First-principles data

| Compound | Symmetry | Method | Magnetisation [T] |
|---|---|---|---|
| Li2EuScF8 | I-4 | r2SCAN meta-GGA | 0.51 |
| KPuSnCl6 | P42nm | r2SCAN+U | 0.20 |